Calculated properties

formula, case, method, remark, result
(Al2Ga)≡N• dangling bond near the Si3N4/polar Al0.25Ga0.75N interfaces, "0.8 Å into the Al0.25Ga0.75N from interface 2, the N face, (000-1), of Al0.25Ga0.75N against Si3N4, total charge 0, reaction: N• + H2 → N-H + H", RPBE, "one path at one site in one model; the released atom ends up bonded, not free; the H2 is bound to the site; not checked against measurements", reaction energy for infinitely separated reactants and products 0.11 eV
Si32P4O74 model of phosphosilicate glass with one phosphorus atom per eight silicon atoms, "reaction Si-O + H2O → Si-OH + H-O of one molecule with one Si-O bond, once the molecule has reacted with one 1.63 Å bond between the attacked Si (bonded to 4 O) and the leaving O (bonded to 2 Si, bond angle 126°), selected for its low transition state", r2SCAN+rVV10, the glass is a bond-switching model, interatomic distance from the attacked Si center to the leaving-group O 3.21 Å; Si–O distance (attacked atom to the molecule's O) 1.63 Å; d(O_molecule–H_transferred) 1.77 Å; r(leaving O···transferred H) 0.98 Å
adsorbed N2 on Ni–Si-terminated NiSi(010) (lattice constants ordered b < a < c), -, rev-vdW-DF2, this method missed its lab check, adsorption energy E_ads (negative = bound) -0.34 eV; formation energy referenced to gas-phase NH3 and H2 1.34 eV
amorphous 3:1:2 indium-gallium-zinc oxide, "O atom (bonded to 4 In; 3.99 Å from the defect) at an O vacancy (charge 0; the missing O was bonded to 2 In and 1 Ga; nearest metals In at 1.5 Å, In at 1.6 Å, Ga at 2.9 Å, Ga at 3.1 Å and In at 3.4 Å)", LAK on r2SCAN geometries, "such values missed their lab check; a learned potential made the glass; it may ionize in a larger cell; includes a lasting rearrangement of the glass; the sign means little, as η is near 1", C_Q (e²qQ/h) of ¹⁷O -1.66 MHz
oxygen-deficient antipolar Pbca ZrO2 with cation fractions of 6.25% Al and 6.25% Y compensated by vacancies at 3.12% of the oxygen positions, "zero stress, one Zr28Al2Y2O62 special quasirandom structure (SQS)", r2SCAN+rVV10, not checked against measurements; a more distorted form of the stress-free polar phase is lower, relative energy (polar Pca2_1 phase = 0) -19.4 meV per formula unit
low-density a-InGaZnO4 (ρ = 5.24 g/cm³), "O atom (neighbours Ga at 1.80 Å (which has 4 O), Zn at 1.92 Å (4 O), In at 2.16 Å (5 O); 3.18 Å from the defect) at an O vacancy holding one H (charge +1; as H on metal; the missing O was bonded to 2 In, 1 Ga and 1 Zn; nearest metals Ga at 1.8 Å, Zn at 2.0 Å, In at 2.5 Å, In at 3.1 Å and In at 3.7 Å)", HSE06 ΔSCF on r2SCAN geometries, "not checked against measurements; a learned potential made the glass; without the cell's charged background, about 0.2 eV higher per unit of positive charge", ΔBE(O 1s) relative to the O mean in the defect-free film -0.92 eV
"SiHCl3 on clean Si0.5Ge0.5(100), p(2×2) reconstruction with asymmetric (buckled) dimers", "coverage 0.82 per nm², reacted: split into SiHCl2 (on Ge) and Cl (on Si), 1 Si-Cl bond opened", RPBE-D3//r2SCAN+rVV10, the same calculation in r2SCAN+rVV10 missed its lab check; one random arrangement of the alloy; other products may be lower, reactive adsorption energy relative to the gas-phase molecule (negative = exothermic) -1.80 eV
gas-phase reaction AlH2(nPr) → AlH2 + nPr, -, PBE0-D3(BJ), not checked against measurements, "bond dissociation enthalpy at 298 K 307.5 kJ mol⁻¹; entropy of reaction, ΔS_rxn (T = 298 K, P = 1 bar) 164 J/(mol K)"